hydroxylated α-Al2O3(0001), with 15.3 bridging OH per nm², band of the antisymmetric deformation of SiH3 bonded to O (mixed with the O-Si stretch of SiH3 bonded to O; 2 modes per cell) at the reacting site after the step O-H* + SiH3(NSi2H6) → O-SiH3* + disilazane, 1.4 nm² cell / r2SCAN+rVV10 (remark: the product may have lower forms) / share of the named motion in the band: 76 %
OH-terminated α-cristobalite SiO2(101) with 4.9 single Si-OH groups per nm², band of the bend of OH bonded to Si (mixed with the symmetric Si-O stretch of OH bonded to Si; the 3rd highest in wavenumber of 3 such; one mode per cell) at the reacting site after the step Si-O-H* + HfCl4 → Si-O-HfCl3* + HCl (earlier: SiCl4 binds at O-H and loses Cl as HCl, then H2O replaces the grafted group's Cl with OH, releasing HCl (three times)), in-plane cell area of 1.6 nm² / r2SCAN+rVV10 (remark: the product may have lower forms) / share of the named motion in the band: 69 %
bare Ru(0001), band of the skeletal bend at C bonded to O and Ru (mixed with the skeletal bend at Ru bonded to C and 9 Ru; 2 modes per cell) at the reacting site before the step W(CO)5* → W(CO)4* + CO* (earlier: W(CO)6 dissociates at its bond to CO), 1.0 nm² cell / r2SCAN+rVV10 / share of the named motion in the band: 71 %
β-Si3N4(0001) surface terminated with 6.0 NH2 and 6.0 NH per nm², band of the C-C stretch of CH bonded to two C and Hf (mixed with the bend of CH bonded to two C and Hf; the 2nd highest in wavenumber of 3 such; 6 modes per cell) at the reacting site after the step N-H* + Hf(MeCp)2Me(OMe) → N-Hf(MeCp)2(OMe)* + CH4, in-plane cell area of 1.5 nm² / r2SCAN+rVV10 (remark: the product may have lower forms) / share of the named motion in the band: 59 %